Calculated properties

N12 gives Au substituting for Ta in beta-TaNO (P21/c) (1 in 8) a substitution energy of 10.3 eV.
r2SCAN+rVV10 gives Pd_S in SO3 (P2_1/c) (substituted fraction x = 1/8) (remark: doubtful: two programs disagree under rev-vdW-DF2) a substitution energy of 6.4 eV.
HSE06 gives Mg_In in intermetallic Hf5NbIn2 (C2/m) (substituted fraction x = 1/8) (remark: doubtful: it includes the strain energy of another functional's geometry) a substitution energy of 0.6 eV.
mBEEF predicts that Si_Al in intermetallic Zr6RhAl2 (P-62m) (substituted fraction x = 1/6) (remark: doubtful: it includes the strain energy of another functional's geometry) has a substitution energy of -0.8 eV.
r2SCAN+D3(BJ) gives Sr_Y (site 1 of 2) in Y3Sc4N7 (yttrium scandium nitride) (R-3m) (substituted fraction x = 1/9) a substitution energy of 4.0 eV.
r²SCAN gives Ag_Pt in intermetallic Hf5Co2Pt (Fmmm) (substituted fraction x = 1/4) a substitution energy of 2.4 eV.
r2SCAN+D3(BJ) gives Bi incorporated on the Al sublattice (site 4 of 7) in monoclinic MoAl4 (Cm, no. 8) (1 in every 24 substituted) a substitution energy of 1.4 eV.
optPBE-vdW predicts that Sb_Zn (next to 3 S and 1 Te) in Zn4SSeTe2 (R3m) (substituted fraction x = 1/16) has a substitution energy of 2.2 eV.
r2SCAN+SOC predicts that Zn_Ga (site 1 of 2) in Ga3AlSb4 (gallium aluminum antimonide) (P-4m2) (substituted fraction x = 1/12) has a substitution energy of 0.4 eV.
PBEsol gives Hf_La in LaRh2PtB (lanthanum rhodium platinum boride) (P2/m) (substituted fraction x = 1/6) a substitution energy of 0.1 eV.
TM predicts that La substituting for Ce in CeMnNi4 (F-43m) (1 in 4) (remark: doubtful: it includes the strain energy of another functional's geometry) has a substitution energy of 0.7 eV.
PBEsol gives Si substituting for Al in TiRuRhAl (F-43m) (1 in 8) a substitution energy of 0.2 eV.
PBEsol gives Hg_Ag (site 2 of 2) in MgAg2SnSe4 (magnesium silver tin selenide) (I-4) (substituted fraction x = 1/8) a substitution energy of 0.3 eV.
PBEsol gives Mg_Ag in intermetallic BaLa3Ag4 (P4/mmm) (substituted fraction x = 1/16) a substitution energy of 0.4 eV.
SevenNet-0+D3(BJ) (machine-learned potential) predicts that Pt substituting for Cu in chalcopyrite CuBSe2 (I-42d) (1 in 10) has a substitution energy of 0.1 eV.
MACE-MPA-0 (machine-learned potential) gives Mg_Pd in intermetallic TaPd (P4/nmm) (substituted fraction x = 1/16) a substitution energy of 1.2 eV.
LDA gives Li substituting for Pd in Pd6Cu2B (Fm-3m) (1 in 24) (remark: doubtful: it includes the strain energy of another functional's geometry) a substitution energy of -0.4 eV.
LDA predicts that P substituting for S (next to 2 Cr and 1 Sb) in CrSbS3 (Pnma) (1 in 24) (remark: doubtful: it includes the strain energy of another functional's geometry) has a substitution energy of 1.5 eV.
MACE-MPA-0+D3(BJ) (machine-learned potential) predicts that Se_Te in GeBiTe3 (P-31m) (substituted fraction x = 1/18) has a substitution energy of -0.3 eV.
MACE-MPA-0 (machine-learned potential) predicts that Mn substituting for Cu in Cu2CoSnS4 (I-42m) (1 in 8) has a substitution energy of -0.3 eV.
r²SCAN predicts that Sb_Sc in AlB2-type ScB2 (substituted fraction x = 1/8) has a substitution energy of 5.7 eV.
PET-OMat-S (machine-learned potential) gives Sn_Mn (next to 8 Mn) in Heusler-type Mn3Si (substituted fraction x = 1/24) a substitution energy of 2.5 eV.
PET-MAD-S 1.6 (machine-learned potential) predicts that Se_Bi (4-fold site) in IrBi3O7 (iridium bismuth oxide) (Cmcm) (substituted fraction x = 1/12) (remark: doubtful: the cell's symmetry or starting geometry may have kept it from a lower structure) has a substitution energy of 3.1 eV.
MACE-MPA-0 (machine-learned potential) gives Y substituting for Sr (site 1 of 2) in α-SrSiO3 (C2/c) (1 in 6) a substitution energy of 0.0 eV.
r²SCAN gives Al_Zn in La3ZnO6 (lanthanum zinc oxide) (Cmc2_1) (substituted fraction x = 1/4) a substitution energy of -6.1 eV.
rVV10 gives Nb_Zr (site 1 of 3) in Zr3SSe5 (P3m1) (substituted fraction x = 1/12) a substitution energy of 2.1 eV.
HSE06 predicts that Pb_Ca in CaYS2 (calcium yttrium sulfide) (R-3m) (substituted fraction x = 1/7) has a substitution energy of 4.2 eV.
LDA predicts that Sn_Zn in Ti4AuZnC2 (titanium gold zinc carbide) (P-6m2) (substituted fraction x = 1/4) (remark: doubtful: it includes the strain energy of another functional's geometry) has a substitution energy of -1.5 eV.
PBEsol predicts that Be substituting for Ga (next to 3 As and 1 P) in InGa3PAs3 (Pmm2) (1 in 12) (remark: doubtful) has a substitution energy of 0.6 eV.
SevenNet-l3i5 (machine-learned potential) predicts that O_S in In2GeSTe2 (I4mm) (substituted fraction x = 1/5) has a substitution energy of -1.3 eV.
PET-OMat-S+D3(BJ) (machine-learned potential) gives Pt_Cu in CuBC4N4 (P-43m) (substituted fraction x = 1/4) a substitution energy of 1.5 eV.
HSE06 gives I substituting for Se (site 1 of 3) in Ge4SSe3 (P21) (1 in 12) (remark: doubtful: it includes the strain energy of another functional's geometry) a substitution energy of 1.4 eV.